Ag3In3Te5Se (Cm) was studied in r2SCAN, where its speed of sound (longitudinal, polycrystalline) equals 3.382 km s⁻¹, its polycrystalline transverse sound velocity equals 1.683 km s⁻¹ and its θD from elastic constants equals 188.7 K.

ordered Mg0.5Cd0.5SnP2 (I-4) was studied in PBEsol, where its enthalpy of formation equals -0.2 eV per atom.

ordered Mg0.5Hg0.25Zn0.25Te (Pmm2) was studied in r2SCAN, where its V/N equals 33 Å3/atom.

TiWRu4Al2 (P4/mmm) was studied in PET-OMAD-S (machine-learned potential), where its V/N equals 14 Å3/atom.